When VN/BeTe(110) is calculated with r²SCAN, the areal energy density of the interface is 1.25 J/m2.
When Fe3Si on Si(110) is calculated with r²SCAN, the areal energy density of the interface is 1.23 J/m2.
When Y2In/β-Ga2O3(100) is calculated with r²SCAN, the areal energy density of the interface is -5.30 J/m2.
When Hf2Cu on CdZnTe2(001) is calculated with r²SCAN, the areal energy density of the interface is 0.10 J/m2.
When Yb/AlSb(001) is calculated with r²SCAN, the areal energy density of the interface is -1.75 J/m2.
When ErSb on AlGaN2(0001) is calculated with r²SCAN, the areal energy density of the interface is 0.78 J/m2.
When Ni2In/Ge(001) is calculated with r²SCAN, the areal energy density of the interface is 0.28 J/m2.
When Er/GaN(10-10) is calculated with r²SCAN, the areal energy density of the interface is -2.77 J/m2.
When Fe3Sn/AlN(0001) is calculated with r²SCAN, the areal energy density of the interface is 2.12 J/m2.
When Er/AlN(10-10) is calculated with r²SCAN, the areal energy density of the interface is 0.29 J/m2.
We ran r²SCAN on RhTe2/3C-SiC(001) and found that its areal energy density of the interface is 1.55 J/m2.
We ran r²SCAN on PdSn4/CdSe(000-1) and found that its areal energy density of the interface is 0.52 J/m2.
When La2Sn5/Ge(001) is calculated with r²SCAN, the areal energy density of the interface is 0.23 J/m2.
We ran r²SCAN on Mg2Er/AlGaN2(000-1) and found that its areal energy density of the interface is -0.45 J/m2.
When Yb3Si5 on Ga2AsP(001) is calculated with r²SCAN, the areal energy density of the interface is -0.14 J/m2.
When NiGe on AlGaN2(0001) is calculated with r²SCAN, the areal energy density of the interface is 1.59 J/m2.
We ran r²SCAN on TiCo2/BAs(110) and found that its areal energy density of the interface is 0.71 J/m2.
We ran r²SCAN on TiSi2/AlGaN2(000-1) and found that its areal energy density of the interface is 0.82 J/m2.
We ran r²SCAN on C49-TiSi2/In2AsP(110) and found that its areal energy density of the interface is 0.43 J/m2.
We ran r²SCAN on Ni/Ga2AsSb(001) and found that its areal energy density of the interface is 0.58 J/m2.
We ran r²SCAN on PtSn4/CdS(0001) and found that its areal energy density of the interface is 0.60 J/m2.
We ran r²SCAN on Ta/InGaAs2(110) and found that its areal energy density of the interface is 0.19 J/m2.
We ran r²SCAN on ErPt2/ZnO(10-10) and found that its areal energy density of the interface is -1.05 J/m2.
We ran r²SCAN on VSb2/β-Ga2O3(100) and found that its areal energy density of the interface is 0.95 J/m2.
We ran r²SCAN on HfRu on AlGaN2(000-1) and found that its areal energy density of the interface is 1.55 J/m2.
When LaPd5/Si(111) is calculated with r²SCAN, the areal energy density of the interface is -1.34 J/m2.
When NbN on c-BN(001) is calculated with r²SCAN, the areal energy density of the interface is 2.35 J/m2.
We ran r²SCAN on Er3Si5/InGaAs2(001) and found that its areal energy density of the interface is 0.06 J/m2.
We ran r²SCAN on CrSi/GaSb(001) and found that its areal energy density of the interface is 1.30 J/m2.
We ran r²SCAN on PtGa2/CdZnTe2(001) and found that its areal energy density of the interface is 0.78 J/m2.
When LaS/ZnO(000-1) is calculated with r²SCAN, the areal energy density of the interface is -1.73 J/m2.
When PtSi/AlGaSb2(001) is calculated with r²SCAN, the areal energy density of the interface is 0.37 J/m2.